{"formula": "indium monotelluride (InTe)", "case": "two-dimensional (2D) nanosheet", "xc": "r2SCAN", "CBM depth below vacuum [eV]": 3.76}
{"formula": "GeBi₂Te₄", "case": "two-dimensional (2D) nanosheet, +3% biaxial strain in its plane", "xc": "HSE06", "remark": "doubtful", "CBM depth below vacuum [eV]": 4.70}